Calculated properties

* tetragonal GaTa₄B (space group P4/mcc), (1 1 0) slab, 8.5 Å film: GGA-PBEsol calculated E_gap 0.00 eV
* trigonal TlMgO₆I (space group P312), (11-20) slab, 7.8 Å film: r²SCAN calculated E_gap 0.87 eV
* tetragonal Cu₈Si (space group I4/mmm): HSE12 calculated E_gap 0.00 eV
* tetragonal AlLa₂Mg (space group P4/mmm), (1 1 0) slab, 8.0 Å film: GGA-PBEsol calculated E_gap 0.00 eV